Calculations on La3Zn2Ga (Cmmm) with PBEsol yield a lowest optical phonon at the zone centre (negative if imaginary) of 20.62 cm⁻¹.